First-principles data

r2SCAN shifted to the HSE06 gap run on LiCuSnS₃ (space group P2₁/m, no. 11) finished: refractive index extrapolated to infinite wavelength = 2.73, electronic dielectric constant = 7.46, refractive index at 589 nm = 3.18, birefringence in the long-wavelength limit = 0.575, refractive-index anisotropy at 589 nm = 1.249, photon energy hν at the 1 per micron onset of direct absorption = 1.19 eV